Simulation summary

According to harmonic transition-state theory on rev-vdW-DF2, the reaction MoHCp(CO)* → MoH(Cp)* + CO* on Mo(110) (remark: this method missed its lab check on barriers; an adsorbate's ring lies on the surface, and has nearly left its metal; only an estimate, as no saddle converged) has a 300 °C reverse rate constant per site at unit coverages, log10(k/s⁻¹) of 9.3.
At the ωB97M-V//ωB97X-D3(BJ) level, the gas-phase dissociative electron attachment e⁻ + Nb(tBu)Cl4 → NbCl4 + tBu⁻ (remark: not checked against measurements) shows a 0 K thermochemical limit for the reaction of 1.25 eV.
At the rev-vdW-DF2 level, the Nb(110) slab with a single H-for-Nb substitution at 4.6 Å depth (including vacancy formation, with H sitting at the side of the vacancy) shows a perpendicular height of hydrogen measured from the outermost atoms of the clean surface of -5.57 angstrom, a H displacement from the ideal lattice site of 1.39 angstrom, a closest hydrogen–niobium contact distance of 1.96 angstrom, a H Bader charge of -0.52 e and a largest host-lattice atomic displacement u_max of 0.13 angstrom.
At the r2SCAN meta-GGA level, C on O's site with added H near the interface of amorphous Al2O3 on β-Ga2O3(-201) (0.8 Å from interface 1 on the β-Ga2O3 side) (remark: one site in one model; includes a wider rearrangement of the stack; the passivant doesn't stay bonded at the defect; an unsure charge correction; not checked against measurements) shows a hydrogen binding energy (positive when bound, relative to the free atom) for a charge-conserving reaction at q = +5 of 3.47 eV and a binding energy (positive if bound) relative to a free H atom (Fermi level at mid-gap of β-Ga2O3) of 2.78 eV.
At the harmonic transition-state theory on rev-vdW-DF2 level, the loss of one H atom from adsorbed NHN to the Ir(100) surface, leaving N2* and H* (remark: this method missed its lab check on barriers) shows a 200 °C forward rate constant, log10(k/s⁻¹) of 4.7, a 300 °C forward rate constant, log10(k/s⁻¹) of 6.3, a 400 °C forward rate constant, log10(k/s⁻¹) of 7.3 and a 300 °C reverse rate constant per site at unit coverages, log10(k/s⁻¹) of -0.2.
According to r2SCAN meta-GGA, Al3Nb (I4/mmm) (D022, uniaxial [100] tension under a fixed hydrostatic pressure of 8 GPa, all other stress components relaxed, stress and strain taken as increments from the hydrostatic state) has a transverse strain ε⊥ orthogonal to [010] and the load under an applied tensile strain of 1% of -0.1 %, a transverse strain ε⊥ orthogonal to [010] and the load under an applied tensile strain of 2.5% of -0.3 %, a transverse strain ε⊥ orthogonal to [010] and the load under an applied tensile strain of 5% of -0.5 %, a transverse strain ε⊥ orthogonal to [010] and the load under an applied tensile strain of 7.5% of -0.6 %, a transverse strain ε⊥ orthogonal to [010] and the load under an applied tensile strain of 10% of -0.6 % and a transverse strain ε⊥ orthogonal to [010] and the load under an applied tensile strain of 12.5% of -0.6 %.
At the ωB97M-V/SMD//B3LYP-D4 level, the aqueous cleavage of the In-N bond of In(OH)F(H2O)-NHIn(OH)2(H2O) (a cluster model of InN) by HF (3 further explicit waters, etchant at 1 mol/L, a path on which the metal first binds the new group) (remark: this method missed its lab check; the metal has fewer neighbors than in many solids, so may react far more easily than its film; the metal may hold too few waters; ωB97M-V's barriers on metals are below measured ones; forms with a further bridge, which can be much lower, were left out) shows an activation free energy at 25 °C (largest rise from the reactants or any earlier minimum) of 68.4 kJ/mol and a log₁₀(k_TST/s⁻¹) per bond (25 °C, [etchant] = 1 M) of 0.8.
According to harmonic transition-state theory on rev-vdW-DF2, the reaction CH3CH(CH3)CH3* → CH3CH(CH2)CH3* + H* on Al/Cu-terminated η2-CuAl(001) (axes b < c < a) (remark: this method missed its lab check on barriers) has a 200 °C forward rate constant, log10(k/s⁻¹) of -1.5, a 300 °C forward rate constant, log10(k/s⁻¹) of 0.8, a 400 °C forward rate constant, log10(k/s⁻¹) of 2.5, a 300 °C reverse rate constant per site at unit coverages, log10(k/s⁻¹) of 0.6 and a log10 of the reaction probability per incident gas molecule at 300 °C of -11.1.
At the HSE06 on r²SCAN geometries level, a Zn atom (bonded to 4 O; 3.88 Å from the defect) at interstitial H (charge -1; as a hydroxyl; nearest metals In at 2.4 Å, In at 2.7 Å, In at 2.7 Å, In at 3.3 Å and In at 3.4 Å) in amorphous In-Zn oxide (In:Zn = 2:1) (remark: such values missed their lab check; a learned potential made the glass; it may ionize in a larger cell; metals trap two of the electrons, and in HSE06 such forms are almost never as stable as charge +1) shows a ⁶⁷Zn quadrupolar coupling constant C_Q of 19.1 MHz.
At the HSE06 on r²SCAN geometries level, an O atom (bonded to 1 Ga and 2 Zn at 1.81 to 1.99 Å) in non-crystalline Ga-Zn oxide of metal composition Ga:Zn = 1:5 (quenched structure 3, no defects) (remark: such values missed their lab check; a learned potential made the glass) shows a ¹⁷O quadrupole coupling constant (C_Q) of -4.37 MHz.
At the r2SCAN meta-GGA level, a Si vacancy with added 3 H near the interface of pseudomorphic Si0.75Ge0.25 on Si(001) (3.4 Å into the Si from interface 1) (remark: one site in one model; not checked against measurements) shows a binding energy (positive if bound) relative to 3 separate atoms of interstitial H 6.8 Å into the Si (Fermi level at mid-gap of Si0.75Ge0.25) of 6.98 eV and a binding energy (positive if bound) relative to 3 separate atoms of interstitial H 6.8 Å into the Si (Fermi level at the CBM of Si0.75Ge0.25) of 5.87 eV.
At the r²SCAN + T-matrix and Boltzmann transport level, a Sc-for-Zn substitution in GaInO4Zn (R3m) (ordered model, q = +1, n_def = 1×10²⁰ cm⁻³, without phonon-carrier scattering) (remark: this method missed its lab check on dopants that give free carriers; the defect's scattering is probably a little low; the real, disordered material conducts heat much less well) shows an average phonon-defect scattering rate at 0.5 THz of 0.0035 ns⁻¹, an average phonon-defect scattering rate at 1 THz of 0.046 ns⁻¹, an average phonon-defect scattering rate at 1.5 THz of 0.24 ns⁻¹ and an average phonon-defect scattering rate at 2 THz of 0.91 ns⁻¹.